optB88-vdW//rev-vdW-DF2 predicts that cyclo[CH(O)CH2CH2CHCHCH]* → cyclo[CCHCH(O)CH2CH2CH]* + H* on Ru(0001) (remark: the same calculation in rev-vdW-DF2 missed its lab check) has an energy barrier for the surface reaction from the adsorbed initial state of 0.60 eV.
r²SCAN+rVV10//rev-vdW-DF2 predicts that the reaction Si(CH3)2(N(CH3)2)* → N(CH3)2* + Si(CH3)2* on Mo(110) (remark: the same calculation in rev-vdW-DF2 missed its lab check) has an energy barrier for the surface reaction from the adsorbed initial state of 0.75 eV.